Calculated properties

compound & case & theory & result \\
\hline
C + Hg system (two neutral atoms in free space) & lowest unrestricted SCF solution located & scalar-relativistic r²SCAN & spin-squared expectation value ⟨S²⟩ at 1.1 Å 2.01; spin-squared expectation value ⟨S²⟩ at 1.2 Å 2.01; spin-squared expectation value ⟨S²⟩ at 1.3 Å 2.01; spin-squared expectation value ⟨S²⟩ at 1.4 Å 2.01; spin-squared expectation value ⟨S²⟩ at 1.5 Å 2.01; spin-squared expectation value ⟨S²⟩ at 1.6 Å 2.01 \\
Si + S system (two neutral atoms in free space) & lowest unrestricted SCF solution located & scalar-relativistic r²SCAN & spin-squared expectation value ⟨S²⟩ at 0.9 Å 0.00; spin-squared expectation value ⟨S²⟩ at 1 Å 0.00; spin-squared expectation value ⟨S²⟩ at 1.1 Å 0.00; spin-squared expectation value ⟨S²⟩ at 1.2 Å 0.00; spin-squared expectation value ⟨S²⟩ at 1.3 Å 0.00; spin-squared expectation value ⟨S²⟩ at 1.4 Å 0.00 \\
Ba + Pt system (two neutral atoms in free space) & lowest unrestricted SCF solution located & scalar-relativistic r²SCAN & spin-squared expectation value ⟨S²⟩ at 0.4 Å 6.01; spin-squared expectation value ⟨S²⟩ at 0.45 Å 6.01; spin-squared expectation value ⟨S²⟩ at 0.5 Å 2.01; spin-squared expectation value ⟨S²⟩ at 0.6 Å 6.01; spin-squared expectation value ⟨S²⟩ at 0.7 Å 2.01; spin-squared expectation value ⟨S²⟩ at 0.8 Å 6.01 \\
O + Ru system (two neutral atoms in free space) & lowest unrestricted SCF solution located & scalar-relativistic r²SCAN & spin-squared expectation value ⟨S²⟩ at 0.45 Å 2.01; spin-squared expectation value ⟨S²⟩ at 0.5 Å 2.01; spin-squared expectation value ⟨S²⟩ at 0.6 Å 2.01; spin-squared expectation value ⟨S²⟩ at 0.7 Å 0.00; spin-squared expectation value ⟨S²⟩ at 0.8 Å 0.00; spin-squared expectation value ⟨S²⟩ at 0.9 Å 0.00 \\